First-principles data

When BaSrCa2Pd (P4/mmm) is calculated with DFT (r2SCAN), the volume-normalized absorption cross section of a small nanosphere in water (400–700 nm) is 50 μm²/μm³ and the volume-normalized absorption cross section of a small nanosphere in water (700–1350 nm) is 7.4 μm²/μm³.
When Nb2MoIr (P4/mmm, No. 123) is calculated with DFT (r2SCAN), the intraband plasma frequency is 5.73 eV, the r.m.s. Fermi speed is 5.52 ×10⁵ m/s, the λ × ρ0 is 8.73 ×10⁻¹⁶ Ω m², the min. plasma freq. is 5.49 eV, the ωp,max is 6.19 eV and the product of bulk resistivity and mean free path (ρ0λ) along the optimal axis is 7.45 ×10⁻¹⁶ Ω m².
When Ba5SnTe6 (C2/m, No. 12) is calculated with r2SCAN+rVV10, the conduction-band effective mass is 0.41 m₀.
When LaInAs (P4/nmm) is calculated with r2SCAN+rVV10, the imaginary dielectric function ε2 (interband only) at 3 eV is 11 and the imaginary dielectric function ε2 (interband only) at 5 eV is 8.3.
When Y2Ru2Al (C2/c, No. 15) is calculated with DFT (r2SCAN), the modulus of rigidity is 36.6 GPa, the tensile modulus is 98.7 GPa, the Poisson coefficient is 0.35, the crystal density is 6.67 g/cm³, the inverse volume compressibility is 108 GPa and the A^U is 0.51.
When C13H19NO2 (P-1, No. 2) is calculated with r2SCAN+rVV10, the electric field gradient Vzz at N is -5.94 ×10²¹ V/m², the asymmetry parameter of the electric field gradient at N is 0.43, the magnitude of the N quadrupole coupling constant is 2.94 MHz and the max. NQR freq. (N) is 2.52 MHz.
We ran DFT (r2SCAN) on TiPdAuIn (F-43m, No. 216) and found that its wavelength of the dip in R(λ) is 670 nm and its reflectance at the dip minimum is 39 %.
When CaBi2FeO6 (R3, No. 146) is calculated with r2SCAN+U, the effective mass of electrons in the (001) plane is 8.7 m₀ and the electron effective mass along the c axis is 24 m₀.
We ran DFT (r2SCAN) on LaMnCoP2 (I-4m2, No. 119) and found that its E_form is -0.98 eV per atom.
We ran DFT (r2SCAN) on ZrTaZn6 (P4/mmm, No. 123) and found that its electric field gradient Vzz at Zr is 2.19 ×10²¹ V/m², its asymmetry parameter of the electric field gradient at Zr is 0.00, its magnitude of the Zr quadrupole coupling constant is 9.30 MHz, its max. NQR freq. (Zr) is 2.79 MHz, its electric field gradient Vzz at Ta is -8.58 ×10²¹ V/m² and its asymmetry parameter of the electric field gradient at Ta is 0.00.
When BiCdInBr6 (P-31c, No. 163) is calculated with r2SCAN+rVV10, the E_form is -0.85 eV per atom.
We ran r2SCAN+U on FePdTeO6 (C2, No. 5) (remark: Some of its fitted couplings may be false, so none of these values can be relied on) and found that its site-averaged Fe spin moment (incl. induced contributions) is 4 Bohr magnetons.